Computed values

Formula	Case	Method	Remark	Result
a free-standing (001) film of 6 cation layers cut from monoclinic (P21/c) ZrO2	2×1 cell, bare, doped with 2 Nd for Zr and 1 O vacancy per 54 Å² cell, dopants in the outermost cation layer	r2SCAN on r2SCAN+rVV10 geometries	not checked against measurements; includes a lasting rearrangement of the host	energy of solution of Nd from hexagonal Nd<sub>2</sub>O<sub>3</sub>, releasing monoclinic ZrO<sub>2</sub> -0.339 eV per Nd; doping-induced change in the vacuum level difference (dopant-side surface minus opposite surface) -1.91 eV
a free-standing (001) film of 6 cation layers cut from monoclinic (P21/c) HfO2	2×1 cell, bare, doped with 2 Nd for Hf and 1 O vacancy per 53 Å² cell, dopants in the second cation layer	one-shot HSE06 on r2SCAN+rVV10 orbitals and geometries	not checked against measurements	energy of solution of Nd from hexagonal Nd<sub>2</sub>O<sub>3</sub>, releasing monoclinic HfO<sub>2</sub> 0.576 eV per Nd
unsupported 6-cation-layer Hf<sub>0.5</sub>Zr<sub>0.5</sub>O<sub>2</sub> (001) slab cleaved from the monoclinic P21/c phase	Hf and Zr in alternate planes, 2×1 cell, bare, doped with 2 Nd for Hf and 1 O vacancy per 53 Å² cell, dopants in the second cation layer at the face with the lower vacuum level before doping	r2SCAN on r2SCAN+rVV10 geometries	not checked against measurements; the doped film is only metastable; includes a move of the O vacancy to the surface	energy of solution of Nd from hexagonal Nd<sub>2</sub>O<sub>3</sub>, releasing monoclinic HfO<sub>2</sub> 0.479 eV per Nd; vacuum-level shift on doping at the face where the level was initially higher minus that at the face where it was initially lower 1.36 eV